DFT results

An F atom (bonded to 2 Al of the surface) of reacted NF3 (split into NO (with O from the slab, with no bond to the surface) and 3 × F (on Al)) on amorphous Al2O3 with 7.2 F per nm² (coverage 0.90 per nm²) was studied in PBEsol ΔSCF on r²SCAN+rVV10 geometries (remark: its lab check passed, but had no case like this; one small patch, and a learned potential made the glass; the surface is metastable, as it has a lower form; other products may be lower), where its EB(F 1s) (adsorbate-free surface E_vac = 0, calibrated to one experimental line) equals 693.19 eV.
Within PBEsol ΔSCF on r²SCAN+rVV10 geometries, an F atom (in CF2; bonded to C; one of 2 alike) of reacted CF2 (inserted into a surface Si-O bond) on amorphous SiO2 with 4.1 OH per nm² (coverage 0.69 per nm²) (remark: its lab check passed, but had no case like this; one small patch, and a learned potential made the glass; the surface is metastable, as it has a lower form; other products may be lower) is found to have an EB(F 1s) (adsorbate-free surface E_vac = 0, calibrated to one experimental line) of 692.30 eV.
Within r²SCAN ΔSCF on r²SCAN+rVV10 geometries, an F atom (bonded to W; F-W 1.84 Å; one of 2 alike) of intact adsorbed WF6 on hydroxylated monoclinic HfO2(-111) surface (2.3 terminal OH/nm², 2.3 bridging OH/nm²) (coverage = 0.76/nm2) (remark: its lab check passed, but had no case like this) is found to have an EB(F 1s) (adsorbate-free surface E_vac = 0, calibrated to one experimental line) of 690.34 eV.
Within HSE06 ΔSCF on r²SCAN+rVV10 geometries, an F atom (in C4F6, which has no bond to the surface; bonded to C; F-C 1.30 Å; one of 2 alike) of reacted octafluorocyclobutane (split into C4F6 (with no bond to the surface) and 2 × F (on Si)) on p(2×2) asymmetric-dimer reconstruction of clean Si(100) (coverage = 0.85/nm2) (remark: its lab check passed, but had no case like this; other products may be lower; less sure, as electrons probably drifted into a level that the hole pulls down) is found to have an EB(F 1s) (adsorbate-free surface E_vac = 0, calibrated to one experimental line) of 693.96 eV.